{"compound": "RuSTe", "space_group": "P2_13", "method": "r2SCAN+rVV10", "average volume per atom [Å^3/atom]": 18.3}